compound, space group, case, functional, remark, ionization energy [eV]
tetragonal Mg3SnSe4(1 0 0) surface, No. 121, t_film = 15.4 Å, DFT-PBEsol, -, 5.31
monoclinic Cu2HgGeS3Se(0 1 0) surface, No. 8, t_film = 7.8 Å, DFT-r2SCAN, -, 5.83
cubic Ra2CaWO6(1 1 0) surface, No. 225, t_film = 12.0 Å, DFT-r2SCAN, -, 5.24
scheelite LaNbO4(1 0 1) surface, -, t_film = 14.6 Å, r²SCAN+rVV10+SOC, -, 5.63
rhombohedral ZrHgS2(11-20) surface, No. 166, t_film = 7.2 Å, BLYP, -, 4.35
monoclinic InGaP2(0 1 0) surface, No. 8, t_film = 10.0 Å, DFT-PBEsol, -, 5.25
hexagonal CePdP(11-20) surface, No. 194, t_film = 4.1 Å, DFT-r2SCAN, -, 3.61
tetragonal Li2RaGeSe4(1 0 0) surface, No. 121, t_film = 10.5 Å, MS0, -, 5.95
SnPtSSe3, Cm, "sheet, 2 layers", rev-vdW-DF2, doubtful, 5.85
rhombohedral Bi2Se2Te, No. 160, "isolated sheet, number of layers: 1", DFT (LDA), doubtful, 5.46
tetragonal BeCd3S4(1 0 0) surface, No. 121, t_film = 11.2 Å, HSEsol, -, 6.77
Ga3SeS2, -, "cadmium incorporated on the gallium sublattice (site 4 of 6) in a sheet, site fraction 1/18", HSE12s, doubtful, 6.40
BiTe2, C2/m, "sheet, 1 layer", HISS, -, 5.51
Ga2Al3PAs4, Imm2, "(100) surface, 8.0 Å film", DFT-HSE06, -, 5.72
hexagonal PbSe(10-10) surface, No. 194, t_film = 14.6 Å, DFT-r2SCAN, -, 4.77
BaCaZnBi2, Cmc21, "(100) surface, 9.5 Å film", DFT (LDA), -, 3.41
orthorhombic Ba2SrS3(1 0 0) surface, No. 71, t_film = 11.0 Å, HSEsol+SOC, -, 4.36
CdAt2, R-3m, "sheet, 3 layers", rVV10, -, 5.84
tetragonal GaAl4N5(1 0 0) surface, No. 82, t_film = 7.0 Å, rSCAN, -, 5.96
tetragonal Ga4NPAs2(1 0 0) surface, No. 121, t_film = 10.6 Å, AM05, -, 4.58
trigonal InAlSbAs(11-20) surface, No. 156, t_film = 17.3 Å, DFT (LDA), -, 5.01
monoclinic BaI2O6(1 1 0) surface, No. 15, t_film = 12.3 Å, r²SCAN+D3(BJ)-ATM, -, 6.58
Zr3TiO8, Cmmm, "(100) surface, 10.1 Å film", DFT-PBEsol, -, 7.12
MgTl2SiSe4, I-42m, "(100) surface, 7.9 Å film", TASK, -, 6.18